formula	symmetry	method	remark	result
tetragonal GaAu₅Sr	I4̄m2, No. 119	DFT (r2SCAN)	-	number of 5d electrons per gold atom in filled states 9.7; occupied Au 5d band center relative to the Fermi level -4.57 eV; number of 4s electrons per gallium atom in filled states 1.5; occupied Ga 4s band center relative to the Fermi level -6.52 eV; number of 4p electrons per gallium atom in filled states 2.5; occupied Ga 4p band center relative to the Fermi level -3.94 eV
monoclinic Fe₃V₄Zr₂C₃	C2/c, No. 15	DFT (r2SCAN)	-	magnetic moment 0.00 μB per atom
tetragonal Rh₄RuTi₅	P4/mmm, No. 123	DFT (r2SCAN)	-	average interband dielectric loss factor ε″ over the 800–2500 nm band 25
orthorhombic AlZn₅Ti₆	Cmmm, No. 65	DFT (r2SCAN)	-	intraband plasma frequency 2.45 eV; rms electron group velocity at E_F 2.36 ×10⁵ m/s; product of electrical resistivity ρ and carrier mean free path λ 20.3 ×10⁻¹⁶ Ω m²; minimum plasma frequency 2.42 eV; largest principal plasma frequency 2.48 eV; resistivity–mean free path product along the best axis 20.0 ×10⁻¹⁶ Ω m²
rhombohedral Au₄IrRh₃La₈	R3̄m, No. 166	DFT (r2SCAN)	-	N(E_F) 0.47 per eV per atom
Y4Ir7Si6	Im-3m	DFT (r2SCAN)	-	zz component of the Y electric-field-gradient tensor in its principal axis system 14.7 ×10²¹ V/m²; yttrium electric field gradient (EFG) asymmetry parameter 0.00; zz component of the Si electric-field-gradient tensor in its principal axis system 1.20 ×10²¹ V/m²; silicon electric field gradient (EFG) asymmetry parameter 0.00
orthorhombic GaZrHf₂N	Cmcm, No. 63	DFT (r2SCAN)	-	average interband dielectric loss factor ε″ over the 800–2500 nm band 20
orthorhombic AlIr₄Mn₃	Pmmm, No. 47	DFT (r2SCAN)	metallic, and in good metals electrons carry most of the heat	ratio of bulk to shear moduli (K/G) 1.95; longitudinal speed of sound 5.24 km/s; transverse sound velocity 2.89 km/s; average acoustic velocity 3.22 km/s; Debye characteristic temperature 400 K; κ_ph,min 1.1 W/m-K
triclinic AuFe₂TlBr₈	P1̄, No. 2	r2SCAN+U+rVV10	-	hole effective mass at 15° from the c* axis 2.2 m_e; hole effective mass at 20° from the b axis 2.9 m_e; hole effective mass at 16° from the normal to the bc plane 5.0 m_e
orthorhombic YRb₅O₄	Pmmn, No. 59	r2SCAN+rVV10	-	minimum Y–O interatomic distance 2.16 angstrom; minimum Rb–O interatomic distance 2.78 angstrom
tetragonal Pd₉Fe₂Nb	P4/mmm, No. 123	DFT (r2SCAN)	metallic, and in good metals electrons carry most of the heat	ratio of bulk to shear moduli (K/G) 2.38; longitudinal speed of sound 5.23 km/s; transverse sound velocity 2.72 km/s; average acoustic velocity 3.04 km/s; Debye characteristic temperature 369 K; κ_ph,min 0.99 W/m-K
monoclinic V₂ScNaO₇	C2, No. 5	DFT (r2SCAN)	-	heat of formation -2.86 eV/atom